First-principles data

Compound, System, Method, Remark, ¹⁷O quadrupole coupling C_Q (eQV_zz/h) [MHz]
low-density non-crystalline InGaZnO4 (mass density 5.24 g/cm³), "O atom (bonded to 2 In and 1 Ga; 2.93 Å from the defect) at interstitial H (charge +1; as a hydroxyl; nearest metals Zn at 2.5 Å, Zn at 2.5 Å, In at 2.8 Å, In at 2.8 Å and Ga at 2.9 Å)", LAK on r2SCAN geometries, "such values missed their lab check; a learned potential made the glass; includes a lasting rearrangement of the glass; the sign means little, as η is near 1", 4.08